Calculations on a Te-on-Se substitution (next to 1 Sn and 2 Zr) in monoclinic ZrSnS2Se2 (space group C2/m) (1 in 8) with LDA (remark: doubtful: it includes the strain energy of another functional's geometry) yield a ΔE_sub of 0.6 eV.

Calculations on the (100) surface of Rb4IrO4 (space group I4/m) (8.2 Å film) with HISS (remark: not the ground state) yield a net magnetization of 0.3 Bohr magnetons per atom.

Calculations on rhombohedral HgGa4As4S(11-20) (space group R3m) (8.0 Å film) with HSEsol yield a theoretical bandgap of 1.9 eV.

Calculations on monoclinic La2AgSi (space group P21/m) with PBEsol yield a formation energy from the elements of -0.5 eV atom⁻¹.

With r²SCAN, we obtain for a neutral vacancy on the In sublattice in tetragonal InGa3N4 (space group P-4m2) (32-atom cell) a total magnetic moment per cell of 3 μB and a max. atomic spin moment m_s of 0.581 μB.

With r²SCAN, we obtain for trigonal IrRhPd(10-10) (space group P-3m1) (9.4 Å film) a theoretical bandgap of 0.0 eV.

With r2SCAN+SOC, we obtain for monoclinic Ag9Cu (space group P2/m) a mean density of states in a window of roughly ±0.4 eV centred on E_F of 0.245 states/eV per atom.

Calculations on tetragonal Pt2CuAl(100) (space group I4/mmm) (6.0 Å film) with r2SCAN+SOC yield a theoretical bandgap of 0.0 eV.

With LDA, we obtain for a slab cut parallel to the (100) plane of Na2Tl3Br5 (about 13 Å thick (on the ordered crystal's own axes), with Cs for the outermost Tl) a VBM depth below vacuum of 5.0 eV.

Calculations on an I-on-Te substitution in tetragonal Ag2CdSnTe4 (space group I-42m) (1 in 16) with PET-OMat-S (machine-learned potential) yield a ΔE_sub of -0.1 eV.

Calculations on the (110) surface of MnFeNiGa (space group F-43m) (4.0 Å film) with LDA yield a mean density of states in a window of roughly ±0.2 eV centred on E_F of 1.382 states/eV per atom, a spin polarisation in the vicinity of the Fermi level of -61.66 % and a max. atomic spin moment m_s of 3.673 μB.

With HISS, we obtain for a (001) film of RbTiSe2 (about 8 Å thick (on the ordered crystal's own axes)) a max. atomic spin moment m_s of 0.860 μB.

Calculations on tetragonal AgIn2PSe2(100) (space group I-4m2) (8.4 Å film) with r²SCAN yield an E_surf of 0.5 J/m^2.

Calculations on monoclinic BaSr5O6(010) (space group C2/m) (5.5 Å film) with r²SCAN yield an E_surf of 1.5 J/m^2.

With HISS, we obtain for monoclinic BaGdCl5 (space group C2/c) a theoretical maximum gap around the Fermi energy of 5.896 eV, a theoretical highest occupied to lowest unoccupied eigenvalue gap of 5.896 eV and a max. atomic spin moment m_s of 7.001 μB.

With PBEsol, we obtain for a neutral vacancy on the As sublattice (next to 1 As and 3 Pt) in rhombohedral Pt3AuAs8 (space group R-3) (24-atom cell) a mean density of states in a window of roughly ±0.4 eV centred on E_F of 0.307 states/eV per atom.

Calculations on monoclinic InGaAlP3(010) (space group Cc) (5.9 Å film) with HSE06 yield a theoretical bandgap of 1.3 eV.

Calculations on Se substituting for S (next to 2 As) in As2S5 (space group Fdd2) (1 in 30) with AM05 (remark: doubtful: it includes the strain energy of another functional's geometry) yield a ΔE_sub of 0.0 eV.

With MACE-MPA-0 (machine-learned potential), we obtain for hexagonal U3PdPt2In3 (space group P-6) a formation energy from the elements of -0.4 eV atom⁻¹.

Calculations on Au7Cu2 (space group P-62m) with PBEsol yield a bulk modulus K of 169 GPa.

With HSE06, we obtain for triclinic In5AlAs4Sb2 (space group P1) a theoretical maximum gap around the Fermi energy of 0.375 eV and a theoretical highest occupied to lowest unoccupied eigenvalue gap of 0.375 eV.

With MGGAC, we obtain for the (101) surface of CsRu2As2 (space group I4/mmm) (15.5 Å film) a mean density of states in a window of roughly ±0.2 eV centred on E_F of 0.668 states/eV per atom.

With r2SCAN+rVV10, we obtain for tetragonal ScNbSi(100) (space group P4/nmm) (5.8 Å film) (remark: doubtful: it includes the strain energy of another functional's geometry) an E_surf of 2.2 J/m^2.

Calculations on a neutral vacancy on the Sr sublattice (site 2 of 2) in tetragonal Sr8AuP5 (space group I-4) (28-atom cell) with r²SCAN yield a mean radial shift ⟨Δr⟩ of the defect's first neighbours (negative if inward) of -0.007 angstrom and a maximum host-atom displacement of 1.963 angstrom.